Computed values

[LDA] Ta₂LaGe₂ in No. 139 (remark: doubtful: it includes the strain energy of another functional's geometry): formation energy per atom = -0.5 eV per atom
[HSE06] Mg₃Al₃Si₂TaO₁₄ in No. 150: formation energy per atom = -2.9 eV per atom
[SevenNet-l3i5 (machine-learned potential)] Al₃MnZr₃Si₂ in No. 189: softest optical mode frequency at q = 0 (negative if unstable) = 111.3 cm⁻¹
[EAM (force field)] WPt4 in I4/m: V/N = 16 Å³/atom
[MACE-MPA-0 (machine-learned potential)] Cu₈NbTi in No. 83: bulk modulus K = 145 GPa
[HSE06] TlLaSeTe in No. 187: calculated minimum direct band gap = 2.691 eV, arithmetic mean of the Voigt and Reuss shear moduli = 16.78 GPa, Young's modulus (Voigt–Reuss–Hill average) = 42.97 GPa, stiffness matrix element C11 = 56.44 GPa, stiffness matrix element C12 = 22.26 GPa, stiffness matrix element C13 = 21.07 GPa
[PBEsol] CoCuP in F-43m: density of states within about 0.2 eV of the Fermi energy = 0.790 states/eV per atom, mean carrier speed at the Fermi energy = 4.560 10⁵ m/s, arithmetic mean of the Voigt and Reuss shear moduli = 60.99 GPa, Young's modulus (Voigt–Reuss–Hill average) = 165.1 GPa, stiffness matrix element C11 = 253.2 GPa, stiffness matrix element C12 = 155.7 GPa
[r²SCAN] Pt2SnSi in P21/m, on the lattice of Pt2GaSi: density of states within about 0.2 eV of the Fermi energy = 0.276 states/eV per atom
[SCAN] AlCo₂ in No. 194: density of states within about 0.2 eV of the Fermi energy = 0.720 states/eV per atom, spin polarization around the Fermi energy = -52.77 %, highest spin moment of any atom = 1.809 μB
[HSE06] Al₄Ga₃InAs₈ in No. 5, 4.5 GPa: maximum distance from Ga to its first-shell neighbors = 2.438 angstrom, dilatation ΔV/V = -5.297 %
[PBEsol] Bi₂LaHg₂Ag in No. 164: calculated density = 11.41 g cm⁻³, mean nearest-neighbour distance = 3.098 angstrom, lattice constant a = 5.013 angstrom, lattice parameter c = 7.127 angstrom, average distance from the Hg site to its 7 nearest neighbors = 3.169 angstrom
[HSE06] Pt₃RuZr₂Si₄ in No. 115, 5 GPa: calculated band-gap energy = 0.0 eV